PBEsol on r2SCAN geometries run on MoSi₂ (space group I4/mmm), nickel replacing molybdenum (remark: not checked against measurements; may not be converged with the cell's size) finished: E_sol(Ni), μ_Ni = E_bulk(Ni), μ_Mo = E_bulk(Mo) = 2.12 eV
PBEsol run on Ruddlesden-Popper Ca2TiO4, (001) film at 0% biaxial strain, space group Pbca, the ideal Ruddlesden-Popper cell's axes a ≤ b, single domain at 0 K and fixed strain (remark: the same calculation in r2SCAN+rVV10 missed its lab check) finished: smallest principal static dielectric constant ε_s,min = 18.6, intermediate principal static dielectric constant = 78.1, static relative permittivity ε_r (maximum principal value) = 93.1
HSE06 (relaxed in HSE06) run on nitrogen substituting for oxygen in amorphous InGaZnO₄ with a low density of 4.75 g/cm³, parent site O, CN = 3: Ga (1.83 Å), Zn (2.00 Å), In (2.06 Å) (remark: a learned potential made the glass; not checked against measurements, and a related check on crystals missed; one site in one model) finished: donor level (0/+1) below E_c = 1.43 eV, acceptor level (−1/0) below E_c = 0.55 eV, transition level (−1/+1) above E_v = 1.77 eV, donor level (0/+1) above E_v = 1.33 eV, acceptor level (−1/0) above E_v = 2.21 eV
B3LYP-D4/C-PCM run on first transition state in the aqueous cleavage of the Ge-N bond of Ge(OH)3-NHGe(OH)3 (a cluster model of the oxidised surface of a nitride of Ge) by F⁻, 3 further explicit waters, etchant at 1 mol/L, associative path; at this point: Ge-F forms finished: internuclear distance of the scissile Ge–N bond to the leaving group = 1.850 Å, imag. freq. (abs. value) = 100 1/cm, bond-forming Ge–F distance = 2.484 Å, angle of the bond being formed to the leaving-group bond = 84 deg
r2SCAN run on zinc-blende GeSi, sulfur replacing germanium finished: unpaired electron number in the q = +2 state = 0.0, unpaired electron number in the q = +1 state = 1, unpaired electron number in the q = 0 state = 0.0, on-site magnetic moment of S in the +1 charge state, integrated over the PAW sphere = 0.08 μB
HSE06 run on an O vacancy with added N near the interface of amorphous Al2O3 on amorphous InGaZnO4, 1.5 Å into the amorphous InGaZnO4 from interface 1 (remark: one site in one model; shallow levels aren't counted; the passivant doesn't stay bonded at the defect; the defect moves or rebonds away from this site; a nearby site is lower; a lower state of another sort isn't counted; includes a wider rearrangement of the stack; its depth differs with its charge) finished: stable charge state at the VBM of amorphous InGaZnO₄ = 4 e, equilibrium charge state at E_F = E_C in a-InGaZnO₄ = -1 e
HSE06 run on Rh₂CaGe₂ (space group I4/mmm) (remark: not checked against measurements) finished: areal ballistic conductance for transport normal to the (001) plane = 0.490 ×10¹⁵ S/m², areal ballistic conductance for transport normal to the (100) plane = 0.359 ×10¹⁵ S/m², areal ballistic conductance for transport normal to the (110) plane = 0.357 ×10¹⁵ S/m², areal ballistic conductance for transport normal to the (101) plane = 0.386 ×10¹⁵ S/m², areal ballistic conductance for transport normal to the (111) plane = 0.367 ×10¹⁵ S/m², direction-averaged specific Sharvin conductance = 0.403 ×10¹⁵ S/m²
DD-r2SCAN run on β-Si₃N₄, rhenium replacing silicon, M_tot = 0 μ_B at q = -3, M_tot = 1 μ_B at q = -4 (remark: one charge is never the lowest (negative U); an unsure charge correction; such values missed their lab check) finished: 0 K emission peak width (FWHM) for capture of a VBM hole by the -4 charge state = 0.49 eV